Simulation summary

MACE-MPA-0 (machine-learned potential) predicts that L12 CuNi$_3$ has a ΔH$_{mix}$ from the Fm-3m end members Ni and Cu of 43.57 meV per atom.